First-principles data

Calculations on the gas-phase dissociation HfCl3(Me-amd)⁻ → HfCl3⁻ + Me-amd (Me-amd: N,N'-dimethylacetamidinato) with ωB97M-V//ωB97X-D3(BJ) (remark: not checked against measurements) yield an energy of dissociation at 0 K of 4.36 eV.
Calculations on an N atom (in C2H6N; bonded to 2 C, and to 2 Rh of the surface) of reacted Ta(NMe2)5 (split into C8H24N4Ta (on Rh) and C2H6N (on Rh)) on adsorbate-free Rh(111) (adsorbate coverage of 1.01 per nm²) with PBEsol ΔSCF on r2SCAN+rVV10 geometries (remark: its lab check passed, but had no case like this; other products may be lower) yield a N 1s binding energy (referenced to the Fermi level, calibrated to one measured line) of 398.69 eV.